{"compound": "Sr2ZrTiO6", "space_group": "#38", "system": "input structure: Amm2 (No. 38)", "method": "r2SCAN", "lowest optical phonon at the zone centre (negative if imaginary) [cm⁻¹]": 77.13}
{"compound": "FeTaO4", "space_group": "#22", "method": "PBEsol", "remark": "doubtful", "hole mass (harmonic mean over directions) [m_e]": 1.368}
{"compound": "NbW2CN2", "space_group": "#156", "method": "r2SCAN", "lattice constant a [Å]": 3.101, "lattice constant c [Å]": 18.10, "density [g/cm³]": 11.03, "mean distance to the nearest neighbour [Å]": 1.965, "shortest distance from C to its first shell of neighbours [Å]": 1.959, "longest distance from C to its first shell of neighbours [Å]": 2.051}
{"compound": "Tl2MnI6O18", "space_group": "R-3", "method": "r2SCAN", "largest spin moment on one atom [μB]": 2.880}